When Nb₂S₅ in C2/c is calculated with HSE06, the computed bandgap energy is 0.00 eV. When BaAs₂B₂O₇ in R32 is calculated with HSE06, the computed bandgap energy is 5.21 eV. When Ga4AlP3As2 in R3m is calculated with DD-r²SCANH, the computed bandgap energy is 2.13 eV. We ran r²SCAN on Sc₂HfIn in P4/mmm and found that its computed bandgap energy is 0.00 eV. When 4H-SiC in P6₃mc (biaxially strained by -1.5% in the (11-20) plane) is calculated with r²SCAN, the computed bandgap energy is 2.50 eV. Experimentally, unstrained SiC (4H, P63mc) has a band gap of 3.26 eV (below 5 K). When Al2BiSbO8 in Cmmm (on the lattice of Sc2BiSbO8) is calculated with HSE06, the computed bandgap energy is 0.87 eV. When ZrSn2Se6 in C2/m is calculated with HSE06+D3(BJ), the computed bandgap energy is 0.72 eV. We ran HSE06 on HgO in R3m and found that its computed bandgap energy is 0.00 eV. As measured, HgO (Pnma) has a band gap of 2.2 eV.